Relaxed structures from a DFT study of Sc on B's site at the coherent twin boundary on (111) in BP (F-43m); a rotation twin

They can include metastable forms, forms that only their symmetry keeps from distorting, and reference structures, such as a clean host or a free molecule. Many lattices were held, and may come from another functional. Learned potentials proposed many of the starting structures, and made any amorphous part.

A periodic cell with the fault and a point defect at one site (167 B, 168 P and 1 Sc atoms), relaxed in r2SCAN:
336
Lattice="9.6139 -5.5506 0 0 11.1011 0 0 0 36.678" pbc="T T T"
Sc -0.001 0.825 0.275
P 7.997 -2.817 1.941
P 3.216 -0.022 1.948
P 6.416 -0.021 1.94
P 1.618 2.734 1.942
P 4.814 2.756 1.941
P 0 5.531 1.939
P 3.199 5.529 1.94
P 6.399 5.528 1.948
P 4.801 8.307 1.941
P 8.006 2.751 1.95
P 1.609 8.301 1.951
P 0.001 10.961 2.377
B 8.021 -0.952 2.595
B 4.815 -0.949 2.605
B 3.218 1.822 2.604
B 6.411 1.823 2.607
B 1.594 4.599 2.595
B 4.8 4.601 2.605
B 0 7.381 2.604
B 3.204 7.374 2.607
B 6.397 7.372 2.604
B 0.001 1.814 2.679
B 7.94 4.553 2.701
B 1.676 10.103 2.701
P 4.813 -0.953 4.576
P 8.016 -0.955 4.568
P 0.001 1.841 4.611
P 3.209 1.824 4.572
P 6.406 1.823 4.576
P 1.6 4.596 4.568
P 4.803 4.597 4.576
P 7.966 4.574 4.634
P 0.001 7.374 4.57
P 3.209 7.373 4.576
P 6.407 7.375 4.572
P 1.649 10.124 4.634
B 6.414 -1.876 5.225
B 1.613 0.896 5.238
B 4.809 0.896 5.228
B 8.012 0.898 5.222
B 0.001 3.685 5.248
B 3.202 3.674 5.225
B 1.604 6.449 5.222
B 4.807 6.447 5.228
B 8.003 6.447 5.238
B 0.001 9.219 5.239
B 6.382 3.658 5.27
B 3.235 9.209 5.27
P 6.413 -1.874 7.189
P 1.607 0.902 7.196
P 4.807 0.9 7.191
P 8.013 0.901 7.187
P 0.001 3.685 7.2
P 3.204 3.676 7.189
P 6.395 3.667 7.212
P 1.604 6.451 7.186
P 4.81 6.451 7.191
P 8.01 6.453 7.195
P 0.002 9.223 7.195
P 3.222 9.218 7.212
B 8.014 -2.796 7.847
B 3.21 -0.026 7.849
B 6.411 -0.023 7.843
B 8.01 2.749 7.847
B 1.603 2.755 7.847
B 0.002 5.532 7.848
B 3.206 5.527 7.842
B 6.408 5.524 7.849
B 1.608 8.3 7.847
B 0.002 11.078 7.844
B 4.799 2.747 7.857
B 4.819 8.298 7.857
P 8.014 -2.793 9.83
P 3.208 -0.019 9.831
P 6.412 -0.019 9.827
P 1.605 2.758 9.83
P 4.804 2.754 9.835
P 8.013 2.755 9.83
P 0.002 5.534 9.83
P 3.207 5.532 9.827
P 6.411 5.532 9.831
P 1.606 8.305 9.83
P 4.815 8.305 9.835
P 0.002 11.082 9.828
B 6.413 -1.867 10.489
B 1.605 0.907 10.486
B 4.809 0.906 10.489
B 8.013 0.907 10.487
B 0.003 3.684 10.486
B 3.205 3.683 10.489
B 6.41 3.681 10.486
B 1.605 6.457 10.487
B 4.809 6.456 10.489
B 8.014 6.458 10.486
B 0.002 9.232 10.485
B 3.209 9.231 10.487
P 6.413 -1.863 12.444
P 1.605 0.911 12.442
P 4.81 0.91 12.444
P 8.014 0.911 12.443
P 0.003 3.687 12.442
P 3.207 3.687 12.444
P 6.412 3.686 12.443
P 1.606 6.462 12.443
P 4.81 6.461 12.444
P 8.015 6.462 12.442
P 0.003 9.237 12.442
P 3.208 9.237 12.443
B 4.81 -0.938 13.095
B 8.015 -0.938 13.095
B 0.003 1.837 13.093
B 3.207 1.837 13.093
B 6.412 1.837 13.094
B 1.605 4.613 13.095
B 4.81 4.612 13.095
B 8.014 4.612 13.093
B 0.003 7.388 13.093
B 3.207 7.387 13.094
B 6.412 7.388 13.094
B 1.605 10.163 13.093
P 4.81 -0.934 15.053
P 8.015 -0.933 15.053
P 0.003 1.842 15.052
P 3.208 1.842 15.052
P 6.412 1.842 15.053
P 1.605 4.617 15.053
P 4.81 4.617 15.053
P 8.015 4.617 15.052
P 0.003 7.392 15.052
P 3.208 7.392 15.053
P 6.413 7.392 15.052
P 1.605 10.168 15.052
B 8.015 -2.783 15.704
B 3.208 -0.008 15.704
B 6.412 -0.008 15.704
B 1.605 2.768 15.704
B 4.81 2.767 15.704
B 8.015 2.768 15.704
B 0.003 5.543 15.704
B 3.208 5.543 15.704
B 6.412 5.543 15.704
B 1.605 8.318 15.704
B 4.81 8.318 15.704
B 0.003 11.094 15.703
P 8.015 -2.779 17.663
P 3.208 -0.003 17.662
P 6.412 -0.003 17.663
P 1.605 2.772 17.662
P 4.81 2.772 17.662
P 8.014 2.772 17.662
P 0.003 5.547 17.663
P 3.207 5.547 17.662
P 6.412 5.547 17.663
P 1.605 8.323 17.662
P 4.81 8.323 17.663
P 0.003 11.098 17.662
B 8.014 -4.628 18.314
B 3.207 -1.853 18.314
B 6.412 -1.853 18.314
B 1.605 0.923 18.314
B 4.81 0.923 18.314
B 8.014 0.923 18.314
B 0.003 3.698 18.314
B 3.207 3.698 18.313
B 6.412 3.698 18.314
B 1.605 6.473 18.314
B 4.81 6.473 18.314
B 0.003 9.249 18.314
P 8.014 -4.624 20.273
P 3.207 -1.848 20.272
P 6.412 -1.848 20.273
P 1.605 0.927 20.272
P 4.809 0.927 20.273
P 8.014 0.927 20.272
P 0.002 3.702 20.273
P 3.207 3.702 20.272
P 6.412 3.702 20.273
P 1.605 6.478 20.272
P 4.81 6.478 20.272
P 0.002 9.253 20.272
B 6.412 -3.698 20.924
B 1.604 -0.922 20.924
B 4.809 -0.922 20.924
B 8.014 -0.922 20.924
B 0.002 1.853 20.924
B 3.207 1.853 20.924
B 6.412 1.853 20.924
B 1.604 4.628 20.924
B 4.809 4.628 20.924
B 8.014 4.628 20.924
B 0.002 7.403 20.923
B 3.207 7.403 20.924
P 6.412 -3.693 22.882
P 1.604 -0.918 22.883
P 4.809 -0.918 22.883
P 8.014 -0.918 22.883
P 0.002 1.857 22.883
P 3.207 1.858 22.882
P 6.412 1.857 22.883
P 1.604 4.632 22.883
P 4.809 4.633 22.883
P 8.014 4.632 22.883
P 0.002 7.408 22.882
P 3.207 7.408 22.882
B 4.809 -2.767 23.534
B 8.013 -2.767 23.535
B 0.002 0.008 23.535
B 3.206 0.009 23.533
B 6.411 0.008 23.534
B 1.604 2.783 23.534
B 4.809 2.783 23.534
B 8.014 2.783 23.534
B 0.002 5.559 23.534
B 3.206 5.558 23.534
B 6.411 5.559 23.534
B 1.604 8.333 23.533
P 4.808 -2.763 25.491
P 8.013 -2.763 25.493
P 0.002 0.012 25.493
P 3.206 0.013 25.491
P 6.411 0.012 25.492
P 1.604 2.788 25.492
P 4.809 2.788 25.491
P 8.014 2.787 25.491
P 0.002 5.563 25.492
P 3.206 5.563 25.491
P 6.412 5.564 25.491
P 1.603 8.337 25.49
B 8.013 -4.612 26.146
B 3.203 -1.836 26.14
B 6.41 -1.837 26.144
B 1.604 0.939 26.146
B 4.809 0.938 26.144
B 8.013 0.938 26.146
B 0.001 3.715 26.145
B 3.207 3.714 26.144
B 6.414 3.714 26.14
B 1.604 6.488 26.146
B 4.808 6.488 26.144
B 0.001 9.264 26.145
P 8.012 -4.607 28.129
P 3.2 -1.831 28.119
P 6.407 -1.832 28.126
P 1.603 0.943 28.129
P 4.81 0.944 28.126
P 8.013 0.942 28.129
P 0.001 3.72 28.127
P 3.208 3.719 28.126
P 6.415 3.72 28.119
P 1.603 6.492 28.129
P 4.805 6.494 28.126
P 0.001 9.267 28.128
B 4.797 -2.752 28.773
B 8.012 -2.754 28.783
B 0.001 0.017 28.787
B 3.206 0.018 28.782
B 6.41 0.018 28.787
B 1.603 2.796 28.783
B 4.818 2.799 28.773
B 8.013 2.792 28.785
B 0.001 5.57 28.789
B 3.205 5.569 28.787
B 6.409 5.569 28.782
B 1.602 8.343 28.785
P 8.007 -2.75 30.738
P 4.79 -2.746 30.722
P 0 0.018 30.745
P 3.208 0.025 30.737
P 6.41 0.021 30.746
P 1.607 2.8 30.738
P 4.825 2.805 30.722
P 8.014 2.794 30.743
P 0 5.575 30.75
P 3.204 5.571 30.746
P 6.406 5.575 30.737
P 1.6 8.345 30.743
B 6.381 -3.663 31.355
B 1.606 -0.907 31.394
B 4.805 -0.903 31.395
B 8.012 -0.902 31.401
B 0 1.873 31.389
B 3.233 1.888 31.355
B 6.414 1.872 31.398
B 1.602 4.648 31.401
B 4.81 4.648 31.395
B 8.008 4.643 31.394
B 0 7.425 31.407
B 3.2 7.422 31.397
P 6.373 -3.66 33.293
P 0 1.87 33.347
P 3.241 1.891 33.294
P 1.606 -0.91 33.353
P 4.805 -0.903 33.361
P 8.011 -0.9 33.365
P 6.417 1.87 33.364
P 4.809 4.648 33.361
P 8.008 4.64 33.353
P 1.603 4.651 33.365
P 0 7.441 33.375
P 3.197 7.42 33.364
B 7.954 -4.589 33.902
B 1.659 0.962 33.902
B 3.206 -1.833 34.023
B 6.406 -1.826 34.01
B 4.818 0.946 34.015
B 8.021 0.95 34.029
B 0 3.714 34.007
B 3.208 3.724 34.01
B 6.408 3.718 34.023
B 1.593 6.501 34.029
B 4.796 6.496 34.014
B 0 9.293 34.052
P 1.981 1.035 35.784
P 7.633 6.585 35.784
P 3.208 -1.851 35.992
P 6.391 -1.805 35.986
P 4.872 0.934 35.995
P 8.032 0.949 35.999
P 0 3.694 35.967
P 3.223 3.745 35.986
P 6.406 3.7 35.992
P 1.581 6.5 35.999
P 4.741 6.485 35.995
P 0 9.372 36.035
B 4.804 -2.77 36.65
B 7.949 -2.752 36.614
B 6.447 0.028 36.647
B 1.665 2.799 36.614
B 4.81 2.78 36.65
B 3.167 5.579 36.647
B 3.322 -0.018 36.652
B 8.033 2.809 36.657
B 6.291 5.532 36.652
B 0 5.552 36.653
B 1.581 8.359 36.657

A periodic cell with the fault and a point defect at one site (167 B, 168 P and 1 Sc atoms), relaxed in r2SCAN:
336
Lattice="9.6139 -5.5506 0 0 11.1011 0 0 0 36.678" pbc="T T T"
Sc 8.899 5.138 0.277
P 4.821 -2.76 1.942
P 8.025 -2.754 1.949
P 6.425 0.017 1.941
P 4.824 2.785 1.94
P 8.056 2.783 1.943
P 0.02 5.555 1.942
P 3.226 5.556 1.941
P 6.438 5.585 1.943
P 1.627 8.327 1.949
P 3.229 0.007 1.952
P 1.621 2.793 1.952
P 0.122 0.071 2.378
B 6.428 -3.674 2.606
B 4.83 -0.91 2.608
B 8.029 -0.906 2.606
B 3.222 1.861 2.606
B 6.429 1.872 2.596
B 1.627 4.638 2.608
B 4.835 4.632 2.597
B 0.032 7.404 2.606
B 3.229 7.407 2.606
B 1.702 -0.951 2.702
B 0.027 1.95 2.702
B 8.043 4.644 2.68
P 6.431 -3.684 4.574
P 1.671 -0.939 4.635
P 4.833 -0.914 4.577
P 8.033 -0.906 4.577
P 0.022 1.917 4.635
P 3.228 1.864 4.571
P 6.433 1.868 4.569
P 1.624 4.643 4.577
P 4.834 4.638 4.57
P 8.019 4.63 4.612
P 0.024 7.411 4.574
P 3.232 7.411 4.577
B 8.032 -4.602 5.239
B 6.434 -1.834 5.23
B 1.63 0.942 5.24
B 4.831 0.939 5.223
B 8.033 0.942 5.226
B 3.228 3.715 5.224
B 6.423 3.709 5.249
B 1.628 6.49 5.229
B 4.832 6.486 5.226
B 0.03 9.258 5.239
B 3.256 -1.853 5.271
B 0.022 3.747 5.271
P 8.03 -4.611 7.197
P 3.242 -1.847 7.213
P 6.432 -1.838 7.192
P 1.627 0.939 7.197
P 4.829 0.938 7.188
P 8.032 0.94 7.19
P 0.021 3.731 7.213
P 3.226 3.713 7.188
P 6.423 3.709 7.201
P 1.624 6.489 7.192
P 4.83 6.486 7.19
P 0.021 9.26 7.197
B 0.021 0.012 7.845
B 3.23 0.01 7.848
B 6.43 0.013 7.844
B 1.623 2.792 7.849
B 4.823 2.785 7.85
B 8.03 2.787 7.848
B 3.226 5.563 7.844
B 6.428 5.561 7.848
B 4.837 -2.769 7.859
B 8.033 -2.759 7.851
B 0.02 5.574 7.859
B 1.627 8.337 7.85
P 4.829 -2.769 9.836
P 8.029 -2.765 9.832
P 0.017 0.01 9.829
P 3.224 0.01 9.831
P 6.427 0.01 9.829
P 1.62 2.787 9.831
P 4.822 2.784 9.831
P 8.028 2.785 9.831
P 0.017 5.566 9.836
P 3.222 5.56 9.829
P 6.425 5.56 9.831
P 1.62 8.335 9.832
B 8.028 -4.616 10.487
B 3.223 -1.842 10.488
B 6.427 -1.84 10.49
B 1.619 0.934 10.486
B 4.824 0.934 10.488
B 8.026 0.936 10.49
B 0.017 3.712 10.488
B 3.221 3.71 10.488
B 6.424 3.709 10.487
B 1.62 6.486 10.49
B 4.823 6.483 10.49
B 0.016 9.26 10.487
P 8.025 -4.619 12.443
P 3.219 -1.843 12.444
P 6.423 -1.842 12.445
P 1.616 0.932 12.443
P 4.821 0.932 12.444
P 8.024 0.933 12.445
P 0.014 3.708 12.444
P 3.218 3.708 12.444
P 6.422 3.707 12.444
P 1.617 6.483 12.445
P 4.82 6.481 12.445
P 0.013 9.258 12.443
B 6.422 -3.694 13.095
B 1.615 -0.918 13.094
B 4.82 -0.918 13.096
B 8.024 -0.918 13.096
B 0.013 1.857 13.094
B 3.217 1.857 13.095
B 6.421 1.857 13.096
B 1.615 4.632 13.096
B 4.819 4.632 13.096
B 8.024 4.632 13.094
B 0.013 7.408 13.095
B 3.218 7.407 13.096
P 6.419 -3.696 15.054
P 1.612 -0.92 15.053
P 4.816 -0.92 15.054
P 8.021 -0.92 15.054
P 0.009 1.855 15.053
P 3.214 1.855 15.053
P 6.418 1.855 15.054
P 1.612 4.63 15.054
P 4.816 4.63 15.055
P 8.021 4.63 15.053
P 0.009 7.406 15.054
P 3.214 7.405 15.054
B 4.816 -2.771 15.705
B 8.02 -2.771 15.705
B 0.008 0.004 15.705
B 3.213 0.004 15.705
B 6.418 0.004 15.705
B 1.611 2.779 15.705
B 4.815 2.779 15.706
B 8.02 2.779 15.705
B 0.009 5.555 15.705
B 3.213 5.555 15.705
B 6.418 5.555 15.705
B 1.611 8.33 15.705
P 4.812 -2.773 17.664
P 8.016 -2.773 17.664
P 0.005 0.002 17.664
P 3.209 0.002 17.664
P 6.414 0.002 17.664
P 1.607 2.777 17.664
P 4.812 2.778 17.664
P 8.016 2.778 17.664
P 0.005 5.553 17.664
P 3.209 5.553 17.664
P 6.414 5.553 17.664
P 1.607 8.328 17.664
B 8.016 -4.624 18.315
B 3.209 -1.849 18.315
B 6.413 -1.849 18.315
B 1.606 0.927 18.315
B 4.811 0.927 18.315
B 8.015 0.927 18.315
B 0.004 3.702 18.315
B 3.209 3.702 18.315
B 6.413 3.702 18.315
B 1.606 6.477 18.315
B 4.811 6.477 18.315
B 0.004 9.253 18.315
P 8.012 -4.626 20.274
P 3.205 -1.851 20.274
P 6.409 -1.851 20.274
P 1.602 0.925 20.274
P 4.807 0.925 20.274
P 8.012 0.925 20.274
P 0 3.7 20.274
P 3.205 3.7 20.274
P 6.41 3.7 20.274
P 1.602 6.475 20.274
P 4.807 6.475 20.274
P 0 9.251 20.274
B 4.806 -0.926 20.925
B 8.011 -0.926 20.926
B -0.001 1.849 20.926
B 3.204 1.849 20.925
B 6.409 1.849 20.926
B 1.602 4.624 20.925
B 4.806 4.625 20.926
B 8.011 4.625 20.926
B -0.001 7.4 20.925
B 3.204 7.4 20.925
B 6.409 7.4 20.926
B 1.602 10.175 20.926
P 9.61 -3.704 22.885
P 4.802 -0.928 22.884
P 8.007 -0.929 22.884
P 3.2 1.847 22.883
P 6.405 1.847 22.884
P 9.609 1.847 22.884
P 1.598 4.622 22.884
P 4.803 4.622 22.884
P 8.007 4.622 22.885
P 3.2 7.397 22.884
P 6.404 7.397 22.884
P 1.598 10.173 22.884
B 8.006 -2.78 23.535
B 3.199 -0.003 23.535
B 6.404 -0.004 23.536
B 9.609 -0.004 23.535
B 1.598 2.771 23.535
B 4.802 2.771 23.536
B 8.006 2.771 23.536
B 3.199 5.546 23.536
B 6.404 5.547 23.536
B 9.609 5.547 23.536
B 1.596 8.322 23.535
B 4.801 8.322 23.535
P 8.002 -2.783 25.492
P 3.195 -0.005 25.492
P 6.4 -0.006 25.493
P 9.605 -0.008 25.493
P 1.594 2.768 25.492
P 4.797 2.769 25.494
P 8.002 2.768 25.494
P 3.196 5.544 25.493
P 6.4 5.544 25.494
P 9.605 5.544 25.495
P 1.592 8.319 25.492
P 4.797 8.32 25.493
B 6.399 -1.856 26.146
B 9.604 -1.86 26.142
B 1.593 0.918 26.147
B 4.797 0.918 26.147
B 8.001 0.917 26.146
B 3.195 3.693 26.147
B 6.398 3.693 26.147
B 9.603 3.693 26.148
B 1.593 6.468 26.146
B 4.796 6.469 26.146
B 8.001 6.468 26.147
B 3.192 9.246 26.142
P 6.393 -1.859 28.128
P 9.601 -1.866 28.121
P 1.589 0.916 28.13
P 4.793 0.916 28.131
P 7.998 0.912 28.128
P 3.191 3.69 28.131
P 6.393 3.689 28.129
P 9.599 3.69 28.131
P 1.588 6.463 28.128
P 4.791 6.468 28.128
P 7.997 6.465 28.131
P 3.186 9.245 28.121
B 7.996 -2.785 28.783
B 3.19 -0.009 28.786
B 6.394 -0.01 28.789
B 9.6 -0.022 28.775
B 1.589 2.765 28.787
B 4.792 2.765 28.791
B 7.994 2.764 28.785
B 3.19 5.54 28.788
B 6.392 5.539 28.784
B 9.6 5.541 28.788
B 1.588 8.315 28.783
B 4.782 8.322 28.775
P 7.989 -2.786 30.739
P 3.188 -0.009 30.744
P 6.392 -0.011 30.748
P 9.598 -0.031 30.724
P 1.588 2.763 30.744
P 7.993 2.757 30.74
P 3.187 5.539 30.748
P 6.386 5.541 30.74
P 9.599 5.541 30.747
P 1.583 8.309 30.739
P 4.773 8.325 30.724
P 4.787 2.762 30.751
B 9.597 -3.707 31.395
B 4.787 -0.932 31.399
B 7.994 -0.94 31.397
B 3.184 1.837 31.409
B 6.39 1.838 31.402
B 9.596 1.806 31.357
B 1.587 4.609 31.399
B 4.788 4.613 31.402
B 7.993 4.613 31.39
B 3.184 7.39 31.396
B 6.363 7.405 31.356
B 1.59 10.163 31.395
P 9.597 1.797 33.295
P 7.995 4.615 33.349
P 6.356 7.411 33.295
P 9.6 -3.705 33.355
P 4.786 -0.929 33.366
P 7.994 -0.939 33.362
P 3.17 1.829 33.377
P 6.388 1.837 33.367
P 1.59 4.608 33.366
P 4.786 4.612 33.367
P 3.185 7.391 33.362
P 1.592 10.165 33.355
B 9.611 3.632 33.903
B 7.951 6.506 33.903
B 6.386 -1.852 34.016
B 9.598 -1.858 34.024
B 4.781 0.919 34.03
B 7.993 0.909 34.012
B 3.188 3.679 34.03
B 6.399 3.693 34.008
B 1.591 6.455 34.016
B 4.785 6.466 34.012
B 3.191 9.24 34.024
B 1.566 0.903 34.054
P 7.727 -4.353 35.785
P 0.095 8.868 35.785
P 6.369 -1.798 35.997
P 9.613 -1.848 35.994
P 1.497 0.864 36.037
P 4.776 0.931 36
P 7.982 0.886 35.987
P 3.195 3.67 36
P 6.415 3.703 35.968
P 1.628 6.414 35.997
P 4.759 6.469 35.987
P 3.207 9.248 35.994
B 6.366 0.019 36.649
B 8.023 2.709 36.616
B 3.199 5.503 36.649
B 6.358 5.593 36.616
B 7.969 -2.664 36.653
B 3.165 0.002 36.658
B 9.612 -0.005 36.651
B 1.585 2.74 36.658
B 4.807 2.775 36.654
B 1.678 8.233 36.653
B 4.802 8.326 36.651

A periodic cell with the fault and a point defect at one site (167 B, 168 P and 1 Sc atoms), relaxed in r2SCAN:
336
Lattice="9.6139 -5.5506 0 0 11.1011 0 0 0 36.678" pbc="T T T"
B 7.959 -2.666 0.003
B 3.328 -0.008 0.002
B 7.945 2.674 0.002
B 1.657 2.884 0.002
B 6.289 5.543 0.002
B 1.671 8.224 0.002
P 0.001 0 1.829
P 4.805 -2.774 1.951
P 8.008 -2.765 1.953
P 3.216 -0.002 1.953
P 6.41 0 1.951
P 1.607 2.785 1.953
P 4.811 2.777 1.951
P 8.006 2.766 1.953
P 0.001 5.547 1.951
P 6.399 5.549 1.953
P 3.205 5.55 1.951
P 1.61 8.317 1.953
B 6.407 -3.699 2.599
B 1.59 -0.918 2.567
B 4.812 -0.926 2.608
B 8.011 -0.922 2.609
B 0.001 1.835 2.567
B 6.408 1.847 2.609
B 3.209 1.852 2.599
B 1.605 4.629 2.609
B 4.804 4.625 2.609
B 8.026 4.633 2.567
B 0.001 7.397 2.599
B 3.208 7.397 2.609
P 1.602 -0.925 4.538
P 0 1.849 4.538
P 8.013 4.626 4.538
P 6.41 -3.701 4.561
P 4.809 -0.927 4.567
P 8.012 -0.923 4.567
P 3.205 1.85 4.561
P 6.408 1.849 4.567
P 1.602 4.627 4.567
P 4.806 4.624 4.567
P 0 7.401 4.561
P 3.207 7.4 4.567
B 8.015 -4.627 5.202
B 6.411 -1.851 5.217
B 3.202 -1.849 5.212
B 1.6 0.923 5.202
B 4.806 0.924 5.217
B 8.012 0.926 5.217
B 0 3.696 5.212
B 3.204 3.699 5.217
B 6.413 3.702 5.212
B 1.603 6.476 5.217
B 4.808 6.475 5.217
B 0.001 9.254 5.202
P 8.013 -4.627 7.166
P 6.41 -1.851 7.176
P 3.203 -1.85 7.172
P 1.601 0.924 7.166
P 4.806 0.925 7.176
P 8.012 0.926 7.176
P 0 3.698 7.172
P 3.204 3.699 7.176
P 6.411 3.701 7.172
P 1.602 6.476 7.176
P 4.808 6.475 7.176
P 0 9.252 7.166
B 4.806 -2.775 7.829
B 8.012 -2.778 7.827
B 0 0 7.825
B 3.203 0 7.827
B 6.41 0 7.83
B 1.602 2.773 7.827
B 4.808 2.776 7.829
B 8.013 2.776 7.827
B 0 5.549 7.829
B 3.205 5.55 7.83
B 6.411 5.551 7.827
B 1.601 8.327 7.827
P 4.807 -2.775 9.814
P 8.012 -2.776 9.813
P 0 0 9.811
P 3.204 0 9.813
P 6.41 0 9.814
P 1.602 2.774 9.813
P 4.808 2.776 9.814
P 8.013 2.776 9.813
P 0 5.55 9.814
P 3.205 5.551 9.814
P 6.411 5.551 9.813
P 1.602 8.327 9.813
B 8.012 -4.626 10.472
B 6.41 -1.851 10.472
B 3.204 -1.85 10.472
B 1.602 0.925 10.472
B 4.807 0.925 10.472
B 8.012 0.925 10.472
B 0 3.7 10.472
B 3.205 3.7 10.472
B 6.41 3.701 10.472
B 1.602 6.476 10.472
B 4.808 6.476 10.472
B 0 9.252 10.472
P 8.012 -4.625 12.431
P 6.41 -1.85 12.431
P 3.205 -1.85 12.431
P 1.602 0.925 12.431
P 4.807 0.925 12.431
P 8.012 0.926 12.431
P 0 3.7 12.431
P 3.205 3.701 12.431
P 6.41 3.701 12.431
P 1.603 6.476 12.431
P 4.808 6.476 12.431
P 0 9.252 12.431
B 6.41 -3.7 13.085
B 1.603 -0.925 13.085
B 4.807 -0.925 13.085
B 8.012 -0.925 13.085
B 0 1.85 13.085
B 3.205 1.85 13.085
B 6.409 1.851 13.085
B 1.602 4.626 13.085
B 4.807 4.626 13.085
B 8.012 4.626 13.085
B 0 7.401 13.085
B 3.205 7.401 13.085
P 6.41 -3.7 15.046
P 1.603 -0.925 15.046
P 4.807 -0.925 15.046
P 8.012 -0.925 15.046
P 0.001 1.85 15.046
P 3.205 1.85 15.046
P 6.41 1.85 15.047
P 1.603 4.626 15.046
P 4.807 4.625 15.046
P 8.012 4.626 15.047
P 0 7.401 15.046
P 3.205 7.401 15.046
B 4.807 -2.775 15.7
B 8.012 -2.775 15.701
B 0 0 15.7
B 3.205 0 15.701
B 6.41 0 15.7
B 1.603 2.775 15.701
B 4.807 2.775 15.701
B 8.012 2.775 15.701
B 0 5.551 15.7
B 3.205 5.551 15.7
B 6.41 5.55 15.701
B 1.603 8.326 15.701
P 4.807 -2.776 17.662
P 8.012 -2.776 17.662
P 0.001 0 17.662
P 3.205 0 17.662
P 6.41 0 17.662
P 1.603 2.775 17.662
P 4.808 2.775 17.662
P 8.012 2.775 17.662
P 0.001 5.55 17.662
P 3.205 5.55 17.662
P 6.41 5.55 17.662
P 1.603 8.326 17.662
B 8.012 -4.626 18.316
B 3.205 -1.851 18.316
B 6.41 -1.851 18.316
B 1.603 0.925 18.316
B 4.808 0.925 18.316
B 8.012 0.925 18.316
B 0.001 3.7 18.316
B 3.205 3.7 18.316
B 6.41 3.7 18.316
B 1.603 6.475 18.316
B 4.807 6.475 18.316
B 0.001 9.251 18.316
P 8.012 -4.626 20.278
P 3.205 -1.85 20.278
P 6.41 -1.851 20.278
P 1.603 0.925 20.278
P 4.808 0.925 20.278
P 8.012 0.924 20.278
P 0.001 3.7 20.278
P 3.206 3.7 20.278
P 6.41 3.7 20.278
P 1.603 6.475 20.278
P 4.808 6.475 20.278
P 0.001 9.251 20.278
B 6.41 -3.701 20.932
B 1.603 -0.925 20.932
B 4.808 -0.926 20.932
B 8.012 -0.926 20.932
B 0.001 1.85 20.932
B 3.206 1.85 20.932
B 6.41 1.85 20.932
B 1.603 4.625 20.932
B 4.808 4.625 20.932
B 8.012 4.625 20.932
B 0.001 7.4 20.931
B 3.205 7.4 20.932
P 6.41 -3.7 22.893
P 1.603 -0.925 22.893
P 4.808 -0.925 22.894
P 8.013 -0.926 22.894
P 0.001 1.85 22.893
P 6.41 1.85 22.894
P 3.206 1.85 22.893
P 1.604 4.625 22.894
P 4.808 4.625 22.894
P 8.013 4.625 22.894
P 0.001 7.4 22.893
P 3.206 7.401 22.894
B 4.808 -2.776 23.548
B 8.012 -2.776 23.547
B 0.001 0 23.548
B 3.205 0 23.547
B 6.41 -0.001 23.548
B 1.604 2.775 23.547
B 4.808 2.775 23.548
B 8.013 2.775 23.547
B 0.001 5.55 23.548
B 3.206 5.55 23.548
B 6.411 5.551 23.547
B 1.603 8.326 23.547
P 4.808 -2.775 25.509
P 8.013 -2.776 25.508
P 0.001 0 25.508
P 3.205 0 25.507
P 6.41 0 25.509
P 1.604 2.775 25.507
P 4.808 2.775 25.509
P 8.013 2.775 25.507
P 0.001 5.55 25.508
P 3.206 5.551 25.509
P 6.411 5.551 25.508
P 1.603 8.326 25.507
B 8.013 -4.626 26.165
B 6.411 -1.851 26.164
B 3.204 -1.85 26.161
B 1.603 0.925 26.164
B 4.808 0.924 26.164
B 8.013 0.925 26.164
B 0.001 3.699 26.161
B 3.205 3.7 26.164
B 6.412 3.701 26.161
B 1.604 6.476 26.164
B 4.809 6.475 26.164
B 0.001 9.251 26.164
P 6.41 -1.851 28.149
P 3.203 -1.849 28.144
P 4.808 0.925 28.149
P 8.013 0.925 28.149
P 0.001 3.697 28.144
P 3.206 3.7 28.149
P 6.413 3.702 28.144
P 1.603 6.476 28.149
P 4.808 6.476 28.15
P 8.013 -4.626 28.151
P 1.602 0.924 28.151
P 0.001 9.252 28.151
B 4.803 -2.772 28.801
B 8.015 -2.777 28.81
B 0.001 0 28.814
B 3.203 -0.001 28.809
B 6.41 0 28.808
B 1.601 2.774 28.809
B 4.813 2.778 28.801
B 8.013 2.778 28.809
B 0.001 5.545 28.801
B 6.413 5.549 28.81
B 3.206 5.55 28.808
B 1.603 8.328 28.809
P 4.798 -2.77 30.755
P 8.009 -2.777 30.771
P 0.001 0 30.778
P 3.206 0.003 30.77
P 6.41 0 30.767
P 1.606 2.774 30.77
P 4.818 2.781 30.755
P 8.015 2.773 30.77
P 0.001 5.539 30.755
P 3.205 5.55 30.767
P 6.41 5.554 30.771
P 1.601 8.324 30.77
B 6.393 -3.691 31.404
B 1.599 -0.922 31.434
B 4.806 -0.924 31.42
B 8.012 -0.928 31.421
B 0.001 1.844 31.434
B 3.223 1.86 31.404
B 6.413 1.851 31.42
B 1.603 4.623 31.42
B 4.81 4.627 31.421
B 8.017 4.628 31.434
B 0.001 7.381 31.404
B 3.203 7.402 31.42
P 6.381 -3.684 33.354
P 1.618 -0.934 33.41
P 4.809 -0.921 33.383
P 8.009 -0.927 33.383
P 6.414 1.847 33.383
P 0.001 1.867 33.411
P 3.235 1.867 33.354
P 1.608 4.624 33.383
P 4.807 4.63 33.383
P 7.998 4.617 33.411
P 0.001 7.367 33.354
P 3.202 7.398 33.383
B 7.945 -4.587 34.03
B 6.404 -1.841 34.042
B 4.819 0.927 34.041
B 8.009 0.915 34.041
B 1.671 0.964 34.03
B 3.213 3.709 34.041
B 1.608 6.465 34.041
B 4.797 6.477 34.042
B 0.001 9.173 34.03
B 3.217 -1.857 34.051
B 0.001 3.713 34.051
B 6.399 3.694 34.051
Sc 0.002 0 35.789
P 7.628 -4.403 35.973
P 3.212 -1.854 36.011
P 6.372 -1.798 36.011
P 4.873 0.932 36.011
P 7.987 0.866 36.011
P 1.989 1.148 35.972
P 0.001 3.708 36.011
P 6.404 3.697 36.011
P 3.244 3.752 36.011
P 1.63 6.416 36.011
P 4.744 6.482 36.012
P 0.001 8.807 35.972
B 4.805 -2.774 36.664
B 6.411 0 36.665
B 4.811 2.777 36.664
B 0.001 5.547 36.664
B 3.206 5.55 36.665
